Computed values

With PBEsol, we obtain for AgInPBr [I212121] (at 4 GPa) a maximum distance from P to its first-shell neighbors of 2.425 Å and a volume change of -8.798 %.

With PET-OMAD-S (machine-learned potential), we obtain for Cu2ZrN2 [P-3m1] a volume per atom of 10.8 Å3/atom.

Calculations on NaFeSe2 [C2221] with HSEsol yield a computed smallest direct gap of 1.794 eV and a highest spin magnetic moment among all atomic sites of 3.611 Bohr magnetons.

With PBE+U, we obtain for tetragonal La$_2$FeAlO$_6$ [No. 123] an electronic DOS in a window of about ±0.2 eV centered on the Fermi energy of 0.031 states/eV per atom and a DOS spin polarization near E$_F$ of -4.84 %.